DFT results

PBEsol run on HfTiV2O8 [#6], +1.6% isotropic strain within the (010) plane finished: net magnetic moment μ = 0.17 μ_B/atom
PET-OMat-S+D3(BJ) (machine-learned potential) run on HfPtSe4 [#10], -3% isotropic strain within the (100) plane finished: mean atomic volume = 21.9 Å³ per atom
r²SCANh run on ordered PbS0.25Se0.75 [#187] finished: calculated band gap = 1.92 eV
PBEsol run on C15 ScAl2 [#227], at p = 5 GPa finished: lowest zone-center optical phonon frequency (negative if imaginary) = 168.7 cm^-1
revPBE run on ScNb2VB4 [#6] finished: density of states N(E) averaged over approximately EF ± 0.4 eV = 0.454 states/eV per atom
PBEsol run on In7P6As [#160], +0.8% isotropic strain within the (0001) plane finished: total energy per atom referenced to zero strain = 1.345 meV/atom, half-trace of the in-plane stress tensor (compression negative) = 1.053 GPa
GFN1-xTB (tight binding) run on GeSi5 [#156], at p = 2 GPa finished: mean atomic volume = 21.8 Å³ per atom
GFN1-xTB (tight binding) run on ordered AlP0.4As0.6 [#160] finished: lowest zone-center optical phonon frequency (negative if imaginary) = 41.10 cm^-1
r²SCAN+D3(BJ) run on MgSnO2 [#74], -1.2% uniaxial deformation along [010] finished: a-axis lattice constant = 5.455 angstrom, length of lattice vector b = 5.457 angstrom, c-axis length = 8.722 angstrom, ρ_calc = 4.477 g/cc, mean NN distance = 2.033 angstrom, minimum first-shell distance around Mg = 1.981 angstrom
PBE+D3 run on Sb2SeTe2, freestanding sheet, biaxial in-plane strain ε = -3% (remark: doubtful) finished: ionization potential (IP) = 5.20 eV
PBE run on HfGeSi4N8 [#6] (remark: without LO-TO splitting) finished: highest Γ-point phonon frequency = 1043 cm^-1
r2SCAN run on corundum-type In2O3 [R-3c] finished: calculated band gap = 1.77 eV; vs measured: optical gap = 3.7 eV (corundum (α))
rev-vdW-DF2 run on MgSnS2 [#99] finished: harmonic mean of the directional hole effective masses = 0.732 m₀
PBE run on CaCdAsBr [#187] (remark: doubtful) finished: elastic stiffness coefficient c44 = 9.68 GPa, ν_VRH = 0.363, longitudinal wave speed cL in a polycrystal = 3.466 km s⁻¹, polycrystalline transverse sound velocity = 1.608 km s⁻¹, Debye temperature from elastic wave velocities = 169.8 K
MS2 run on GaBAsSb [#156] finished: density of states N(E) averaged over approximately EF ± 0.2 eV = 0.407 states/eV per atom, Fermi velocity averaged over the Fermi surface = 8.452 10⁵ m/s
GFN1-xTB (tight binding) run on GeSi2N4 [#6], +1% uniaxial deformation along [100] finished: harmonic mean of the directional hole effective masses = 2.023 m₀, total energy per atom referenced to zero strain = 0.699 meV/atom, σ_uniaxial (tensile > 0) = 1.923 GPa